DFT results

Crystal, System, Method, Remark, Average bond length for the stretching mode [Å], Bond-parallel Cartesian force constant k∥ between the two bonded atoms [eV/Å²]
amorphous SiO2 with 4.1 OH per nm², "band of the Si-O stretch of OH bonded to Si (mixed with the motion of the slab's own bonds; the lower in wavenumber of 2 such; 2 modes per cell) at the reacting site before the step O-H* + O-HfBr3* → (O)2HfBr2* + HBr (earlier: HfBr4 binds at O-H and loses Br as HBr), 1.5 nm² cell", r2SCAN+rVV10, "one small patch, and a learned potential made the glass", 1.610, 29.6